Calculated properties

## triclinic VMgO₃ (P1̄), temperature: 1200
PET-OMat corrected by r2SCAN, by heating in classical dynamics results
temperature of the first symmetry change of the time-averaged structure in molecular dynamics with a DFT-corrected potential: 338 K